1. CaMg3O4 in Cmmm: r²SCAN oxygen 2p occupation number per atom 5.5, occupied O 2p band center relative to the valence band maximum -1.65 eV
2. Sr2CeHfAs4 in P2/m: r²SCAN+rVV10 hole effective mass at 9° from the a axis 0.54 m_e, hole effective mass along the b axis 0.61 m_e, hole mass 9° off the ab-plane normal 1.2 m_e
3. CsNF6 in R-3m: r²SCAN valence-band hole effective mass within the ab plane 13 m_e, hole mass parallel to the c-axis 6.2 m_e
4. YCu4As2 in P42/mnm: r²SCAN reflectance (λ = 450 nm) 52 %, reflectance (λ = 550 nm) 51 %, reflectance (λ = 633 nm) 46 %, reflectance (λ = 650 nm) 45 %